NbHfLaN₃ (P2₁/m); PBEsol; volume: 13 Å³ per atom
PtCo₃ (I4/mmm), neutral vacant platinum site (Va(Pt)), 32-site supercell; r2SCAN; mean outward shift of the defect site's first shell of neighbours: -0.090 Å; largest shift of a host atom: 0.102 Å
CuNiCo₄ (R3), cobalt-site aluminum (Al(Co)) (next to 6 Co, 3 Cu and 3 Ni), site fraction 1/16; r2SCAN+rVV10 (remark: doubtful); net spin moment of the cell: 29.36 μB
Au₂Pt₃, (0001)-cut slab, thickness ≈ 12 Å, indexed as {111} in the underlying cubic cell; PBEsol+SOC; density of states within about 0.2 eV of the Fermi level: 0.877 states/eV per atom
TiNi3Zn2 (P-3m1), (10-10) surface, 10.6 Å film; PBEsol; work function: 4.1 eV
Ca2NH (R-3m), (11-20) surface, 10.6 Å film; HSE06; distance between the film's outermost nuclei: 8.668 Å; shortest distance between two atoms: 2.255 Å
Z phase (CrNbN), niobium-site vanadium, dopant: V, 12.5%; OFR2; density of states within about 0.4 eV of the Fermi level: 0.410 states/eV per atom
Ga₃TeSeS (Cm), 2D sheet, 1 ML; LDA; cleavage energy: 0.1 J/m²
cubic BaFeO3 (Pm-3m), Cd substituting for Fe, 1 in 7; HSE06 (remark: doubtful: it includes the strain energy of another functional's geometry); substitution energy: 2.5 eV
ReW₃SSe₇ (Pm), selenium-site nitrogen (N(Se)) (site 5 of 7), dopant: N, 14.3%; r2SCAN; density of states within about 0.4 eV of the Fermi level: 0.140 states/eV per atom; net spin moment of the cell: 0.000 μB; largest spin moment on one atom: 0.000 μB
(0 1 0) PdCsBr₃ surface (C2/m), 16.1-Å-thick slab; rev-vdW-DF2 (remark: doubtful: it includes the strain energy of another functional's geometry); surface energy: 0.1 J/m²
PtRh (P4/nmm), neutral vacant platinum site (Va(Pt)), 32-site supercell; r2SCAN; density of states within about 0.4 eV of the Fermi level: 1.429 states/eV per atom
Ru3PtPd2Si3 (Pm), Ag substituting for Pt, 1 in 4; HSE06; density of states within about 0.4 eV of the Fermi level: 0.466 states/eV per atom
Np2Ni2In (P4/mbm), (100) surface, 10.5 Å film; PBEsol (remark: not the ground state; doubtful: the result may have an error that comes from the set-up or the analysis); largest spin moment on one atom: 3.509 μB
(1 1 0) CuNi₂ surface (C2/c), 10.7-Å-thick slab; PBEsol; density of states within about 0.2 eV of the Fermi level: 1.562 states/eV per atom; spin polarisation near the Fermi level: -72.38 %; largest spin moment on one atom: 0.625 μB
AuCs₄Br₃ (Cmmm); r2SCAN+D3(BJ)-ATM; calculated widest gap near the Fermi level: 3.738 eV; calculated gap between filled and empty levels: 3.738 eV